Na2SbO(OH)5 (P-1) by r2SCAN -> energy above the convex hull 0.0 meV per atom, crystal binding energy relative to isolated atoms 3.80 eV/atom, density 3.40 g/cm³, DFT+SOC formation energy -1.409 eV/atom
tetragonal Ni$_{9}$InGe$_{2}$ (P4/mmm) by r2SCAN -> ω$_{p}$ 2.37 eV, square root of the mean-square Fermi velocity 1.83 ×10⁵ m/s, ρλ 20.1 ×10⁻¹⁶ Ω m², smallest intraband plasma frequency 2.01 eV, largest intraband plasma frequency 2.54 eV, resistivity–mean free path product along the best axis 17.7 ×10⁻¹⁶ Ω m²